Simulation summary

According to HSE06, a complex of Hf-site La and Hf-site Al in ordered Hf0.5Zr0.5O2 [Pc] (polar orthorhombic phase, Hf and Zr in alternate (001) planes, charge -1, spin 1/2, about C1 symmetry, nucleus: Zr with 7 O at 2.06 to 2.29 Å, 3.55 Å from the atom with the most spin) (remark: this charge is never the stable one; the isotropic part is numerically unsure by about 3 MHz; the isotropic part lacks core polarization) has a ⁹¹Zr Fermi contact term A_iso of 3.77 MHz.